Calculated properties

1. the reaction HCOOH* → COOH* + H* on Ru(10-11): rev-vdW-DF2 (remark: this method missed its lab check) activation energy from the adsorbed reactant 0.09 eV, E<sub>a</sub>,app (from the gas-phase reactant) -0.99 eV